Task: estimate the r2SCAN result for Fe₃Ni₆Zn [No. 11].
Answer: total magnetic moment per atom 1.24 μ_B/atom

Q: What does r2SCAN give for BaLaF6 [P-1]?
A: The total magnetic moment per atom is 0.12 μ_B/atom.

Q: What does r2SCAN give for MgFeB₁₄ [No. 74]?
A: The total magnetic moment per atom is 0.00 μ_B/atom.

Q: What does r2SCAN give for Rb₃Li₂CuF₉ [No. 164]?
A: The total magnetic moment per atom is 0.07 μ_B/atom.

Task: estimate the r2SCAN result for Hf₄Co₂Ga₅ [No. 10].
Answer: total magnetic moment per atom 0.00 μ_B/atom

Task: estimate the r2SCAN result for Ta2V11 [R-3m].
Answer: total magnetic moment per atom 0.02 μ_B/atom

Task: estimate the r2SCAN result for AgBi2PuO8 [C2/m].
Answer: total magnetic moment per atom 0.00 μ_B/atom

Task: estimate the r²SCAN+U result for Ag₃NpF₈ [No. 139].
Answer: total magnetic moment per atom 0.17 μ_B/atom

Task: estimate the r2SCAN result for MgRuNbO₆ [No. 102].
Answer: total magnetic moment per atom 0.00 μ_B/atom

Q: What does r2SCAN give for CrRh₃Zn₂ [No. 65]?
A: The total magnetic moment per atom is 0.00 μ_B/atom.

Task: estimate the r2SCAN result for Y2ZrCo2 [P4/mbm].
Answer: total magnetic moment per atom 0.00 μ_B/atom

Task: estimate the r2SCAN result for ZrMoCr₄ [No. 216].
Answer: total magnetic moment per atom 0.00 μ_B/atom

Task: estimate the r²SCAN+U result for AgCrOF₄ [No. 2].
Answer: total magnetic moment per atom 0.14 μ_B/atom

Task: estimate the r²SCAN+U+rVV10 result for RbAgMoCl₆ [No. 149].
Answer: total magnetic moment per atom 0.22 μ_B/atom

Task: estimate the r2SCAN result for CaEuNBr [R3m].
Answer: total magnetic moment per atom 1.75 μ_B/atom

Task: estimate the r2SCAN result for Mg2VNi9 [P4/mmm].
Answer: total magnetic moment per atom 0.19 μ_B/atom